First-principles data

Calculations on the reaction O-H* + InCp → O-In* + CpH (InCp = (cyclopentadienyl)indium) at a full inhibitor layer of (dimethylamino)trimethylsilane (bound by SiMe3(NMe2) + H* → SiC3H9* + C2H7N; 2.5 per nm²), less one molecule per cell, on a-HfO₂ with a surface OH coverage of 6.7 per nm² (supercell area of 1.19 nm²) with HSE06-D3(BJ)//r2SCAN+rVV10 (remark: not checked against measurements; one patch of a glass that a learned potential made) yield an apparent activation energy relative to the separated reactants of -0.01 eV, a reaction barrier from the adsorbed state of 0.91 eV, a ΔETS, inhibited minus uninhibited surface, each at its best site of 0.07 eV, a reaction energy to the adsorbed products, relative to the separated reactants of -0.67 eV and an overall energy change of reaction from isolated reactants to isolated products of -0.14 eV.
Calculations on MoO2Cl2 adsorbed on a full inhibitor layer of 2,2,6,6-tetramethyl-3,5-heptanedione (enol) (bound by Hthd → C11H19O2* + ½ H2; 1.7 per nm²) on pristine TiN(100) (10 Pa gas pressure, 1.78 nm² cell) with transition-state theory on rev-vdW-DF2//r2SCAN+rVV10 (remark: not checked against measurements; it binds more strongly between the inhibitors; its electronic state is in doubt; the adsorbed precursor is ionized, so this holds only at about one per cell; with estimated vibrations) yield a lg θeq for molecular adsorption at 400 °C, with no reactions considered of -5.7.